TiRe intermetallic in Cmmm, (010) surface, 9.1 Å film by PBE → work function 4.77 eV
ordered Hf0.75Zr0.25O2 in Pmm2, Nb substitutional on Hf (site 2 of 2), 1 in 6 by PBEsol (remark: doubtful) → net spin moment of the cell 1 μB
CdBe4S3Se2(11-20) surface in R3m, 7.2 Å film by PBEsol → ionization potential 6.06 eV
K2Au2GeSe4, slab cut parallel to the (010) plane, about 10 Å thick (on the ordered crystal's own axes) by HSE06@PBE → electron affinity 3.46 eV
ordered AlP0.25As0.75 in I-42m by PBEsol → electron effective mass 0.30 m_e
HfZrS2Se2 in Cm, sheet, 2 layers by HSE06@PBE → calculated smallest direct gap 1.583 eV
titanium molybdenum nitride TiMoN2 in P3m1, In substitutional on Mo (site 2 of 2), 1 in 8 by LDA (remark: doubtful: it includes the strain energy of another functional's geometry) → substitution energy 3.88 eV
magnesium mercury telluride MgHg2Te3 in I-4m2, (100) surface, 9.2 Å film by HSE06@PBE → calculated band gap 1.66 eV
ordered Ga0.5Al0.25In0.25As0.5Sb0.5 in Pm by HSE06 → calculated band gap 0.93 eV
1T-HfS2 in P-3m1 by SevenNet-l3i5+D3(BJ) (machine-learned potential) → volume 21.6 Å³/atom
Mg4AlSb in R-3m by PET-MAD-S 1.6 (machine-learned potential) → volume 25.0 Å³/atom
Ti2Mo2CN3 in Imm2, (100) surface, 7.2 Å film by PBEsol → density of states within about 0.2 eV of the Fermi level 0.519 states/eV per atom